First-principles data

Task: estimate the PBE result for neutral interstitial lanthanum (La_i) in Bi3La5 (#193) (32-atom cell).
Answer: maximum displacement of a host atom from its unrelaxed position 2.706 Å

Task: estimate the PBEsol result for neutral interstitial gallium (Ga_i) in GaInAs2 (#6) (32-atom cell).
Answer: maximum displacement of a host atom from its unrelaxed position 0.184 Å

Task: estimate the PBEsol result for neutral interstitial hydrogen (H_i) in Cd2CaSb2 (#164) (30-atom cell).
Answer: maximum displacement of a host atom from its unrelaxed position 0.415 Å

Q: What does PBE+D3(BJ) give for a neutral H interstitial in Hf2ZrS5Te (P3m1) (36-atom cell)?
A: The maximum displacement of a host atom from its unrelaxed position is 0.157 Å.

Q: What does PBEsol give for neutral germanium on the silicon site (GeSi) (site 1 of 4) in SnSi4C3Ge2 (#156) (30-atom cell)?
A: The maximum displacement of a host atom from its unrelaxed position is 0.069 Å.

Task: estimate the PBEsol result for neutral interstitial oxygen (O_i) in Rh3Si2 (#164) (30-atom cell).
Answer: maximum displacement of a host atom from its unrelaxed position 0.234 Å

Task: estimate the PBEsol result for neutral interstitial hydrogen (H_i) in HfO2 (#29) (24-atom cell).
Answer: maximum displacement of a host atom from its unrelaxed position 0.136 Å

Q: What does PBEsol give for neutral interstitial lithium (Li_i) in ScYN2 (#156) (36-atom cell)?
A: The maximum displacement of a host atom from its unrelaxed position is 0.238 Å.

Task: estimate the PBEsol result for neutral interstitial arsenic (As_i) in Ga2InAsSb2 (#156) (24-atom cell).
Answer: maximum displacement of a host atom from its unrelaxed position 1.478 Å

Task: estimate the PBEsol result for neutral interstitial hydrogen (H_i) in orthorhombic TiBaO3 (30-atom cell).
Answer: maximum displacement of a host atom from its unrelaxed position 0.215 Å

Task: estimate the PBE result for a neutral Li interstitial in HfZrGe2O8 (I-4) (24-atom cell).
Answer: maximum displacement of a host atom from its unrelaxed position 0.183 Å

Q: What does PBEsol give for a neutral O vacancy (site 6 of 6) in Mg2SiGeO6 (Cm) (30-atom cell)?
A: The maximum displacement of a host atom from its unrelaxed position is 0.166 Å.

Q: What does r2SCAN+rVV10 give for neutral interstitial hydrogen (H_i) in C (#69) (48-atom cell)?
A: The maximum displacement of a host atom from its unrelaxed position is 0.045 Å.

Q: What does PBEsol give for neutral interstitial copper (Cu_i) in chalcopyrite AlCuSe2 (32-atom cell)?
A: The maximum displacement of a host atom from its unrelaxed position is 0.349 Å.

Q: What does PBE+D3(BJ) give for neutral interstitial hydrogen (H_i) in BiSeBr (#62) (24-atom cell)?
A: The maximum displacement of a host atom from its unrelaxed position is 0.494 Å.

Task: estimate the PBEsol result for neutral interstitial oxygen (O_i) in Cr2CGe MAX phase (32-atom cell).
Answer: maximum displacement of a host atom from its unrelaxed position 0.518 Å